Calculated properties

We ran HSE06 ΔSCF on r2SCAN geometries on a complex of F incorporated on the C sublattice and Be incorporated on the Si sublattice (FC–BeSi) in 4H-SiC (space group #186) (4H polytype, charge +1, on the C site with 4 Si at 1.89 Å and the Si site with 4 C at 1.89 to 1.90 Å, atom: C with 1 Be at 1.80 Å and 3 Si at 1.84 to 1.85 Å, 1.8 Å from the defect) (remark: such values missed their lab check) and found that its ΔE_B(C 1s) relative to the same site in the perfect lattice is -0.48 eV and its C 1s BE shift referenced to the mean over C sites in the pristine host is -0.51 eV.
We ran HSE06 ΔSCF on r2SCAN+rVV10 geometries on a C atom (bonded to O and 2 C, and to N of the surface) of intact adsorbed acetone on amorphous Si2N2O terminated with 1.7 NH2, 3.4 OH and 3.4 NH per nm² (coverage 0.85 per nm²) (remark: not checked against measurements; one small patch, and a learned potential made the glass; the surface is metastable, as it has a lower form) and found that its core-level C 1s binding-energy shift (relative to C bonded to O and 2 C in gaseous acetone) is -1.02 eV.
When a C atom (bonded to 3 H and C; C-C 1.53 Å; one of 3 alike) of intact adsorbed W(NtBu)2(NMe2)2 on bare β-Si3N4(0001) (coverage 0.67 per nm²) is calculated with r2SCAN ΔSCF on r2SCAN+rVV10 geometries (remark: not checked against measurements; the surface is metastable, as it has a lower form; partly dissociated, with a bond stretched by over 18%), the core-level C 1s binding-energy shift (relative to C bonded to 3 H and C in gaseous W(NtBu)2(NMe2)2) is 0.20 eV, the initial-state part of the C 1s shift (relative to C bonded to 3 H and C in gaseous W(NtBu)2(NMe2)2) is 1.11 eV and the final-state (screening) part of the C 1s shift (relative to C bonded to 3 H and C in gaseous W(NtBu)2(NMe2)2) is -0.91 eV.
When a C atom (in CH3; bonded to 3 H, and to Si of the surface) of reacted InMe3 (split into CH3In (on Ge and Si), CH3 (on Ge) and CH3 (on Si)) on bare Si0.5Ge0.5(100), with buckled dimers (p(2×2)) (coverage 0.82 per nm²) is calculated with HSE06 ΔSCF on r2SCAN+rVV10 geometries (remark: not checked against measurements; one random arrangement of the alloy; other products may be lower), the C 1s XPS chemical shift vs. gas-phase In(CH3)3 (C bonded to 3 H and In) is -0.52 eV.
We ran PBEsol ΔSCF on r2SCAN+rVV10 geometries on a C atom (in C4H10N; bonded to 2 H, N and C; one of 2 alike) of the adsorbed product of the step Ta(NtBu)(NEt2)3 → Ta(NtBu)(NEt2)2* + NEt2* on clean TiN(100) (coverage 0.86 per nm²) (remark: not checked against measurements; the product may have lower forms; the hole is probably overscreened in this small cell) and found that its core-level C 1s binding-energy shift (relative to C bonded to 2 H, N and C in gaseous Ta(NtBu)(NEt2)3, a mean over 6 such atoms, after adding the adsorbate-free surface's work function) is -1.70 eV.
We ran HSE06 ΔSCF on r2SCAN+rVV10 geometries on a C atom (bonded to 3 H and C; C-C 1.49 Å) of intact adsorbed acetylacetone (enol) on bare diamond(100) with an (2×1) reconstruction of symmetric dimers (coverage 0.99 per nm²) (remark: not checked against measurements; at best metastable, as a reacted form is lower) and found that its carbon 1s core-electron binding energy shift (ΔCEBE) relative to the C site bonded to 3 H and one C in gaseous H(acac), 1.49 Å from its non-hydrogen neighbor is -0.87 eV.
We ran r2SCAN ΔSCF on r2SCAN+rVV10 geometries on a C atom (bonded to H and 2 C, and to 2 W of the surface; C-C 1.45 to 1.47 Å, C-surface W 2.37 to 2.52 Å) of intact adsorbed benzotriazole on bare W(110) (coverage 0.88 per nm²) (remark: not checked against measurements) and found that its core-level C 1s binding-energy shift (relative to C bonded to H and 2 C in gaseous benzotriazole, 1.38 and 1.40 Å from its heavy neighbours, after adding the adsorbate-free surface's work function) is -0.74 eV, its initial-state part of the C 1s shift (relative to C bonded to H and 2 C in gaseous benzotriazole, 1.38 and 1.40 Å from its heavy neighbours, after adding the adsorbate-free surface's work function) is 2.10 eV and its final-state (screening) part of the C 1s shift (relative to C bonded to H and 2 C in gaseous benzotriazole, 1.38 and 1.40 Å from its heavy neighbours, after adding the adsorbate-free surface's work function) is -2.84 eV.
When a C atom (in C8H17FeN2; bonded to 3 H and C; C-C 1.53 Å; one of 4 alike) of the adsorbed product of the step O-H* + Fe(iPr-amd)2 → O-Fe(iPr-amd)* + HiPr-amd (iPr-amd = N,N'-diisopropylacetamidinato) on α-cristobalite SiO2(101) with 4.9 Q³ silanols/nm² (coverage 0.61 per nm²) is calculated with r2SCAN ΔSCF on r2SCAN+rVV10 geometries (remark: not checked against measurements; the product may have lower forms; less sure, as electrons probably drifted into a level that the hole pulls down), the C 1s core-level shift with respect to C bound to 4 H atoms in gaseous CH4 is -0.90 eV and the electronic relaxation part of the carbon 1s XPS shift, referenced to C attached to 4 H in CH4 vapour is -1.50 eV.
When a C atom (bonded to N and 2 C) of intact adsorbed benzotriazole on bare Co(0001) (coverage 1.19 per nm²) is calculated with RPBE ΔSCF on r2SCAN+rVV10 geometries (remark: not checked against measurements), the core-level C 1s binding-energy shift (relative to C bonded to N and 2 C in gaseous benzotriazole, 1.36, 1.39 and 1.41 Å from its heavy neighbours, after adding the adsorbate-free surface's work function) is -1.08 eV.
When a C atom (bonded to H and 2 C; one of 4 alike) of intact adsorbed HfCp(NMe2)3 on beta-Ga2O3 (010) (clean surface) (coverage 0.73 per nm²) is calculated with HSE06 ΔSCF on r2SCAN+rVV10 geometries (remark: not checked against measurements; the surface is metastable, as it has a lower form; partly dissociated, with a bond stretched by over 18%; a bond of the surface opens), the C 1s chemical shift ΔE_b against C with H, 2 C and Hf neighbours in HfCp(NMe2)3 vapour is -0.68 eV.
We ran PBEsol ΔSCF on r2SCAN+rVV10 geometries on a C atom (bonded to N and 3 C; one of 2 alike) of intact adsorbed Mo(NtBu)2(NMe2)2 on hydroxylated monoclinic HfO2(-111) surface (2.3 terminal OH/nm², 2.3 bridging OH/nm²) (coverage 0.57 per nm²) (remark: not checked against measurements) and found that its core-level C 1s binding-energy shift (relative to C bonded to N and 3 C in gaseous Mo(NtBu)2(NMe2)2) is -0.09 eV.
When a C atom (bonded to 3 H and Si; one of 6 alike) of intact adsorbed SiMe3(NHSiMe3) on bare (100)-oriented germanium surface with asymmetric dimers in a primitive (2×2) pattern (coverage 0.78 per nm²) is calculated with PBEsol ΔSCF on r2SCAN+rVV10 geometries (remark: not checked against measurements), the core-level C 1s binding-energy shift (relative to C bonded to 3 H and Si in gaseous SiMe3(NHSiMe3)) is -0.21 eV.
We ran HSE06 ΔSCF on r2SCAN+rVV10 geometries on a C atom (bonded to 3 H and N; one of 6 alike) of intact adsorbed HfCp(NMe2)3 on bare hexagonal La2O3(0001) (coverage 0.83 per nm²) (remark: not checked against measurements; a little less sure, as it converged slowly) and found that its XPS C 1s chemical shift referenced to C bonded to 3 H and one N in gaseous tris(dimethylamido)cyclopentadienylhafnium is -0.55 eV.
We ran r2SCAN ΔSCF on r2SCAN+rVV10 geometries on a C atom (bonded to H and 2 C) of intact adsorbed 2,2,6,6-tetramethyl-3,5-heptanedione (enol) on pristine copper (111) substrate (coverage 0.67 per nm²) (remark: not checked against measurements) and found that its core-level C 1s binding-energy shift (relative to C bonded to H and 2 C in gaseous Hthd, after adding the adsorbate-free surface's work function) is -0.54 eV, its initial-state part of the C 1s shift (relative to C bonded to H and 2 C in gaseous Hthd, after adding the adsorbate-free surface's work function) is 1.26 eV and its final-state (screening) part of the C 1s shift (relative to C bonded to H and 2 C in gaseous Hthd, after adding the adsorbate-free surface's work function) is -1.80 eV.
We ran PBEsol ΔSCF on r2SCAN+rVV10 geometries on a C atom (bonded to O and 2 C; one of 2 alike) of intact adsorbed 2,2,6,6-tetramethyl-3,5-heptanedione (enol) on Ru(0001)-p(2×2)-O (θ = 1/4, hcp sites) (coverage 0.57 per nm²) (remark: not checked against measurements) and found that its core-level C 1s binding-energy shift (relative to C bonded to O and 2 C in gaseous Hthd, a mean over 2 such atoms, after adding the adsorbate-free surface's work function) is -1.32 eV.
We ran PBEsol ΔSCF on r2SCAN+rVV10 geometries on a C atom (bonded to 3 H and N; one of 3 alike) of intact adsorbed NMe3 on bare, unpassivated (-111) surface of the monoclinic polymorph of ZrO2 (coverage 0.75 per nm²) (remark: not checked against measurements) and found that its core-level C 1s binding-energy shift (relative to C bonded to 3 H and N in gaseous NMe3) is -0.21 eV.
When a C atom (bonded to 3 H and In; C-In 2.18 Å) of intact adsorbed (3-dimethylaminopropyl)dimethylindium on a-InGaZnO4 with OH coverage of 6.9 nm⁻² (coverage 0.86 per nm²) is calculated with PBEsol ΔSCF on r2SCAN+rVV10 geometries (remark: not checked against measurements; one small patch, and a learned potential made the glass; the surface is metastable, as it has a lower form; partly dissociated, with a bond stretched by over 18%; a bond of the surface opens), the core-level C 1s binding-energy shift (relative to C bonded to 3 H and In in gaseous InMe2(dmp)) is -0.67 eV.
We ran HSE06 ΔSCF on r2SCAN+rVV10 geometries on a C atom (in C2H6Al; bonded to 3 H and Al; one of 2 alike) of the adsorbed product of the step O-H* + AlMe3 → O-AlMe2* + CH4 on a-Al2O3 with OH coverage of 7.2 nm⁻² (coverage 0.90 per nm²) (remark: not checked against measurements; one small patch, and a learned potential made the glass; the surface is metastable, as it has a lower form; the product may have lower forms) and found that its ΔE_B(C 1s) relative to gaseous Me3Al (reference C bound to 3 H and Al) is -0.78 eV.
We ran PBEsol ΔSCF on r2SCAN+rVV10 geometries on a C atom (in CO2; bonded to 2 O, and to N of the surface) of reacted CO2 (turned into CH2NO2 (with NH2 from the slab, on Al)) on AlN(0001) with 75% NH2 and 25% NH3 on the top-layer Al sites (coverage 1.00 per nm²) (remark: not checked against measurements; the slab has an unscreened polarization field; other products may be lower; less sure, as electrons probably drifted into a level that the hole pulls down) and found that its C 1s core-level shift with respect to C bound to 2 O atoms in gaseous CO2 is -4.12 eV.
When a C atom (bonded to 3 H and C; one of 6 alike) of intact adsorbed W(NtBu)2(NMe2)2 on pristine NiSi(010) in the Pnma setting with b as the smallest lattice parameter (coverage 0.44 per nm²) is calculated with PBEsol ΔSCF on r2SCAN+rVV10 geometries (remark: not checked against measurements; the thin slab distorts; the surface is metastable, as it has a lower form; partly dissociated, with a bond stretched by over 18%; a charge-transfer final state, so the main line may lie higher), the core-level C 1s binding-energy shift (relative to C bonded to 3 H and C in gaseous W(NtBu)2(NMe2)2, after adding the adsorbate-free surface's work function) is -0.04 eV.
We ran RPBE ΔSCF on r2SCAN+rVV10 geometries on a C atom (in C12H9Co2O6; bonded to 3 H and C; one of 3 alike) of reacted dicobalt hexacarbonyl tert-butylacetylene (split into C12H9Co2O6 (on Pt) and H (on Pt)) on pristine platinum (111) substrate (coverage 0.94 per nm²) (remark: not checked against measurements; other products may be lower; a charge-transfer final state, so the main line may lie higher) and found that its core-level C 1s binding-energy shift (relative to C bonded to 3 H and C in gaseous CCTBA, after adding the adsorbate-free surface's work function) is -1.11 eV.
We ran r2SCAN ΔSCF on r2SCAN+rVV10 geometries on a C atom (bonded to 3 H and Si; one of 3 alike) of intact adsorbed SiMe3(OH) on pristine molybdenum (110) substrate (coverage 0.89 per nm²) (remark: not checked against measurements) and found that its core-level C 1s binding-energy shift (relative to C bonded to 3 H and Si in gaseous SiMe3(OH), after adding the adsorbate-free surface's work function) is -0.85 eV, its initial-state part of the C 1s shift (relative to C bonded to 3 H and Si in gaseous SiMe3(OH), after adding the adsorbate-free surface's work function) is 1.15 eV and its final-state (screening) part of the C 1s shift (relative to C bonded to 3 H and Si in gaseous SiMe3(OH), after adding the adsorbate-free surface's work function) is -2.00 eV.
When a C atom (bonded to H and 2 C, and to Ta of the surface; C-C 1.45 to 1.46 Å, C-surface Ta 2.36 Å; one of 2 alike) of intact adsorbed CoCp2 on clean, distorted cubic TaN(100) surface (coverage 0.65 per nm²) is calculated with RPBE ΔSCF on r2SCAN+rVV10 geometries (remark: not checked against measurements; the thin slab distorts; the surface is metastable, as it has a lower form; partly dissociated, with a bond stretched by over 18%; the slab is probably too thin, so it may be 0.4 eV off), the work-function-corrected C 1s binding energy shift vs. C with 4 bonded H neighbours in CH4 vapour (Φ of the adsorbate-free surface added) is -3.60 eV.
When an added C atom (bonded to 4 C at 1.66 to 1.73 Å; 2.0 Å into the 4H-SiC from the interface) at C on Si's site (charge 0; 2.0 Å into the 4H-SiC from the interface) in a stack of SiO2 on 4H-SiC(1-100) is calculated with PBEsol ΔSCF on HSE06 geometries (remark: atoms' shifts narrowly missed their lab check; one small model of the interface), the C 1s CLS vs. the mean BE inside defect-free 4H-SiC is 3.49 eV, the C 1s initial-state shift with respect to the average binding energy in the interior of the 4H-SiC without the defect is 3.56 eV and the C 1s CLS, final-state part (ref. mean line inside defect-free 4H-SiC) is -0.07 eV.